compound & symmetry & system & theory & surface formation energy [J/m^2] \\
\hline
AsCuGaPt & P3m1 & (11$\bar{2}$0) surface, d$_{slab}$ = 5.7 Å & MACE-MPA-0 (machine-learned potential) & 0.8 \\